Relaxed structures from a DFT study of the reaction Ru(CO)4* → Ru(CO)3* + CO* on Ru/Si-terminated CsCl-type RuSi(110) precovered with 6.2 CH3 per nm²

They can include metastable forms and reference structures, such as a clean host or a free molecule. Learned potentials proposed many of the starting structures, and made any amorphous part.

A slab (C6H18Ru32Si32), relaxed in rev-vdW-DF2 with the first 32 atoms held:
88
Lattice="10.1525 0 0 -3.3842 9.5719 0 0 0 25" pbc="T T F"
Ru 0.846 1.196 6
Si 3.384 1.196 6
Ru 5.922 1.196 6
Si 8.46 1.196 6
Si 0 3.59 6
Ru 2.538 3.59 6
Si 5.076 3.59 6
Ru 7.614 3.59 6
Ru -0.846 5.982 6
Si 1.692 5.982 6
Ru 4.23 5.982 6
Si 6.768 5.982 6
Si -1.692 8.375 6
Ru 0.846 8.375 6
Si 3.384 8.375 6
Ru 5.922 8.375 6
Si 0 0 8.072
Ru 2.538 0 8.072
Si 5.076 0 8.072
Ru 7.614 0 8.072
Ru -0.846 2.393 8.072
Si 1.692 2.393 8.072
Ru 4.23 2.393 8.072
Si 6.768 2.393 8.072
Si -1.692 4.786 8.072
Ru 0.846 4.786 8.072
Si 3.384 4.786 8.072
Ru 5.922 4.786 8.072
Ru -2.538 7.179 8.072
Si 0 7.179 8.072
Ru 2.538 7.179 8.072
Si 5.076 7.179 8.072
Ru 5.929 1.179 9.976
Ru 7.624 3.632 10.021
Ru 0.894 1.207 10.096
Si -0.004 3.621 10.14
Ru -0.854 5.993 10.065
Ru 4.194 6.002 10.1
Ru 0.823 8.338 10.08
Ru 5.909 8.415 10.134
Si 3.445 1.177 10.222
Si 8.419 1.228 10.155
Ru 2.581 3.58 10.19
Si 5.127 3.569 10.159
Si 1.676 6.003 10.18
Si 6.785 5.992 10.163
Si -1.676 8.393 10.199
Si 3.333 8.434 10.238
Ru 9.281 2.425 12.04
Ru 7.522 0.13 12.135
Ru 4.512 2.289 12.089
Ru 0.802 4.825 12.106
Ru 5.965 4.753 12.087
Si 5.094 7.14 12.11
Ru -2.513 7.177 12.114
Ru 2.595 0.043 12.183
Si 8.413 4.746 12.235
Ru 2.583 7.195 12.244
Si 1.615 2.447 12.294
Si 3.284 4.824 12.267
Si 0.073 7.298 12.262
Si 6.701 9.524 12.318
Si 6.906 2.47 12.89
Si 1.687 9.557 13.011
C 4.167 4.116 13.854
H 4.325 3.001 13.963
H 2.236 0.602 14.144
C 1.892 1.686 14.069
H 4.758 9.359 14.1
C 5.89 9.438 14.114
H 5.14 4.581 14.155
C 2.956 6.956 14.399
H 0.933 1.705 14.601
H 2.628 2.258 14.641
H 3.89 6.428 14.624
H 6.214 8.517 14.624
H 9.487 0.741 14.739
H 3.468 4.37 14.672
C 7.118 2.654 14.804
C 4.869 0.118 14.926
H 2.119 6.405 14.854
H 3.028 7.937 14.87
H 7.806 3.485 15.022
H 4.317 1.031 15.188
H 7.532 1.74 15.255
H 6.162 2.862 15.308
H 0.925 8.828 15.319
H 5.835 0.166 15.45
